Calculated properties

a-InGaZnO4 cooled at a rate of 270 × 10¹² K/s, O atom (bonded to 1 In and 2 Ga; to 2 In and 2 Ga without the defect; 3.88 Å from the defect) at an O vacancy holding one H (charge -1; as H on metal; the missing O was bonded to 1 In, 1 Ga and 2 Zn; nearest metals Ga at 1.9 Å, Zn at 2.4 Å, Zn at 2.5 Å, In at 2.9 Å and Ga at 3.4 Å) by LAK on r2SCAN geometries (remark: such values missed their lab check; a learned potential made the glass; it may ionize in a larger cell; metals trap two of the electrons, and in HSE06 such forms are almost never as stable as charge +1) → ¹⁷O NMR quadrupolar coupling parameter C_Q 4.32 MHz